DFT results

[RPBE//rev-vdW-DF2] the reaction Rh(acac)(CO)2* → Rh(CO)2* + acac* on Rh(211) precovered with 7.3 CO per nm², 1.78 nm² cell, acac: acetylacetonate (remark: the reactant is unbound in this method, so this means little): reaction barrier measured from the adsorbed reactant = 0.26 eV
[r²SCAN+rVV10//rev-vdW-DF2] surface reaction CH3CH2CH_ads → CH3CH2C_ads + H_ads on single-crystal Ir(100) (remark: the same calculation in rev-vdW-DF2 missed its lab check): reaction barrier measured from the adsorbed reactant = 0.10 eV